DFT results

Formula & Space group & Case & Theory & Remark & Result \\
\hline
GaGe$_2$Sb & No. 122 & - & PBEsol & without LO-TO splitting & maximum zone-center phonon frequency (no LO-TO splitting) 269 1/cm \\
Hf5Mg & P4/mmm & - & MS2 & - & calculated electronic band gap 0.0 eV \\
Cs2PtF2Br2 & Pmm2 & - & SevenNet-0 (machine-learned potential) & without LO-TO splitting & maximum zone-center phonon frequency (no LO-TO splitting) 415 1/cm \\
Sn$_2$Se$_3$ & No. 166 & - & r2SCAN+rVV10 & - & density of states N(E) averaged over approximately E$_F$ ± 0.2 eV 0.354 states/eV per atom \\
MgGa2SeSTe2 & P1 & - & MACE-MPA-0 (machine-learned potential) & - & average volume per atom 29 Å³ per atom \\
NbMoSi$_4$C$_6$ & No. 25 & - & PBEsol & - & lowest zone-center optical phonon frequency (negative if imaginary) 54.88 1/cm \\
MnPd2PtO6 & Cmmm & +1.5% biaxial strain in the (001) plane & r2SCAN & - & average volume per atom 11 Å³ per atom \\
B$_2$Al$_4$AsSb$_5$ & No. 156 & +4.5% shear strain between [0001] and [1-100] & r2SCAN & - & lowest zone-center optical phonon frequency (negative if imaginary) 34.24 1/cm \\
SrZn$_2$Ge$_2$ & No. 12 & - & OFR2 & doubtful: it includes the strain energy of another functional's geometry & formation energy per atom -0.4 eV/atom \\
SnSi4C5 & R3m & - & HSE06 & - & calculated electronic band gap 1.2 eV \\
MgCd2Zn3Se6 & P3m1 & - & PBEsol & doubtful & relative permittivity ε$_r$ (electronic contribution, averaged over directions) 7.030; κ$_l$,avg (300 K) 5.067 W/(m·K); in-plane (⊥ c) lattice thermal conductivity at 300 K 5.679 W/(m·K); lattice thermal conductivity parallel to c (300 K) 3.845 W/(m·K); κ$_l$,avg (300 K, no isotope scattering) 5.213 W/(m·K); direction-averaged n(0) 2.651 \\
Ca$_3$GeO$_5$ & No. 215 & - & rigid-ion Morse (force field) & - & average volume per atom 15 Å³ per atom \\
In4BAs5 & I-4 & - & PBEsol & - & bulk modulus B$_0$ 65 GPa \\
W$_2$Cr$_3$Si & No. 38 & - & MS1 & - & formation energy per atom 0.1 eV/atom \\
HfSn$_2$S$_5$Se & No. 8 & -1.5% uniaxial strain along [001] & r2SCANh & - & calculated electronic band gap 1.4 eV \\
SrHg$_2$Mg$_2$ & No. 139 & - & MACE-MPA-0 (machine-learned potential) & without LO-TO splitting & maximum zone-center phonon frequency (no LO-TO splitting) 209 1/cm \\
TiAuSi2 & P4/mmm & on the lattice of TiAuAl2 & r2SCAN & - & average nearest-neighbor distance 2.787 angstrom; ⟨d⟩ from the Si site to its 12 NNs 2.813 angstrom \\
FrCdI$_3$ & No. 221 & - & LDA+SOC & - & average volume per atom 39 Å³ per atom \\
RbGaC$_2$O$_6$ & No. 148 & on the lattice of RbAlC2O6 & PBEsol & - & calculated minimum vertical band gap 4.738 eV \\
PbCd$_2$ZnSe$_4$ & No. 6 & - & r2SCAN & without LO-TO splitting & maximum zone-center phonon frequency (no LO-TO splitting) 213 1/cm \\
Y$_3$Fe$_2$Zn & No. 123 & - & HSE06 & doubtful; without LO-TO splitting & maximum zone-center phonon frequency (no LO-TO splitting) 179 1/cm \\
Na$_3$VH$_6$ & No. 148 & - & PBEsol+DMFT & - & largest screened d-shell local moment in the paramagnetic phase 2.133 μB; maximum short-time (τ = 0) d-shell moment 2.406 μB \\
BaIn$_2$S$_2$Se$_2$ & No. 66 & - & MACE-MPA-0 (machine-learned potential) & - & lowest zone-center optical phonon frequency (negative if imaginary) 40.02 1/cm \\
TaNbGe2Si2 & C2/m & - & PBEsol & - & bulk resistivity at room temperature 11 μΩ·cm \\
LiRuF6 & P312 & +3% biaxial strain in the (11-20) plane, other dimensions held & r2SCAN & - & net spin moment 0.4 μB per atom \\
YTeH & No. 187 & - & r2SCAN & - & hole effective mass (harmonic mean over directions) 0.217 m0 \\
ZnGaAlSeTe3 & P1 & on the lattice of ZnInAlSeTe3 & HSE06 & - & calculated minimum vertical band gap 2.181 eV \\
AgHg2InSe4 & I-42m & - & r2SCAN & - & lowest zone-center optical phonon frequency (negative if imaginary) 20.29 1/cm \\
SrBi$_2$O$_4$ & No. 12 & -2% uniaxial strain along [001] & r2SCAN+rVV10 & - & calculated electronic band gap 3.1 eV \\
TlHfS2Cl & P21/m & +3% uniaxial strain along [010] & r2SCAN & - & lowest zone-center optical phonon frequency (negative if imaginary) 26.18 1/cm; relative permittivity ε$_r$ (electronic contribution, averaged over directions) 5.804; direction-averaged n(0) 2.409 \\
Cu$_2$AlSi & No. 225 & - & PBEsol & doubtful: the cell is unstable against strain in DFT & elastic stiffness coefficient c$_{11}$ 73.53 GPa; elastic stiffness coefficient c$_{12}$ 140.5 GPa; elastic stiffness coefficient c$_{44}$ -14.06 GPa \\
NaGeP & No. 160 & - & r2SCAN+rVV10 & - & average electron effective mass 0.28 m0 \\